Computed values

1. Ta(N(CH3)2)4(SiH3) + HN(CH3)2 product channel of the gas-phase Ta(N(CH3)2)5 + SiH4 reaction: transition-state theory with Eckart tunneling on r2SCAN-D4//ωB97X-D3(BJ) (remark: not checked against measurements) log₁₀[k∞(100 °C)/(cm³ molec⁻¹ s⁻¹)] -28.9, log₁₀[k∞(200 °C)/(cm³ molec⁻¹ s⁻¹)] -25.8, log₁₀[k∞(300 °C)/(cm³ molec⁻¹ s⁻¹)] -23.6, log₁₀[k∞(400 °C)/(cm³ molec⁻¹ s⁻¹)] -22.1
2. gas-phase ligand exchange Ti(N(CH3)2)4 + BH3 → TiH(N(CH3)2)3 + BH2N(CH3)2: transition-state theory with Eckart tunneling on PBE0-D3(BJ)//ωB97X-D3(BJ) (remark: not checked against measurements; in ωB97M-V at 300 °C it's limited by collisions, so only an upper bound; overstated, as the saddle lies below the reactants) log₁₀[k∞(100 °C)/(cm³ molec⁻¹ s⁻¹)] -9.2, log₁₀[k∞(200 °C)/(cm³ molec⁻¹ s⁻¹)] -9.2, log₁₀[k∞(300 °C)/(cm³ molec⁻¹ s⁻¹)] -9.1, log₁₀[k∞(400 °C)/(cm³ molec⁻¹ s⁻¹)] -9.1